DFT results

r2SCAN meta-GGA predicts that a neutral missing In atom (v_{In}) in InMg2CuS4 (I-42m) (In-rich limit) (remark: ends as Cu on In's site beside a vacancy of Cu) has an energy of formation of 3.41 eV.
r2SCAN with HSE06 band edges predicts that a missing Sr atom (v_{Sr}) in Ti2Sr5N6 (C2/c) (8f site at (0.04, 0.24, 0.0), most favorable growth conditions for the defect) has a formation energy in the +1 charge state with the Fermi level at the valence band maximum of 2.99 eV and a formation energy in the -2 charge state with the Fermi level at the valence band maximum of 5.90 eV.